Calculated properties

Within rev-vdW-DF2, tetragonal Fe2Ni3Ag (space group P4/mmm) is found to have a DOS within ~0.2 eV of EF of 0.783 states/eV per atom, an electron spin polarization in an energy window around EF of -53.26 % and a highest spin moment of any atom of 2.553 μB.
trigonal Y3PtZn2 (space group P-3m1) was studied in SOGGA11, where its DOS within ~0.2 eV of EF equals 0.608 states/eV per atom.
Within LDA, InGaSn2 (space group P4/mmm) (remark: doubtful: it relaxed to a cell whose proportions differ from the given one's by over 8%) is found to have a DOS within ~0.2 eV of EF of 0.449 states/eV per atom and a Fermi-surface average of vF of 11.96 10⁵ m/s.
V2Zn5Fe (space group C222) was studied in LDA, where its DOS within ~0.2 eV of EF equals 0.792 states/eV per atom and its highest spin moment of any atom equals 0.000 μB.
α-tin (space group Fd-3m) (at 2 GPa) was studied in GGA-PBEsol, where its DOS within ~0.2 eV of EF equals 0.050 states/eV per atom.
Within r²SCAN+rVV10, hexagonal TaTiGe (space group P-62m) (on the lattice of ZrTiGe) (remark: doubtful: the average over energy may be far from the value at the Fermi level itself, and can even change the other way) is found to have a DOS within ~0.2 eV of EF of 0.765 states/eV per atom.
Within LDA, Sc2MnNi2Sn (space group P-3m1) (on the lattice of Sc2MnRu2Sn) is found to have a DOS within ~0.2 eV of EF of 1.116 states/eV per atom, an electron spin polarization in an energy window around EF of -45.51 % and a highest spin moment of any atom of 3.198 μB.
FeSi-type PtAl (+1.6% biaxial strain in the (111) plane) was studied in r²SCAN, where its DOS within ~0.2 eV of EF equals 0.201 states/eV per atom, its strain energy per atom equals 7.217 meV atom⁻¹ and its average in-plane stress (tensile positive) equals 4.792 GPa.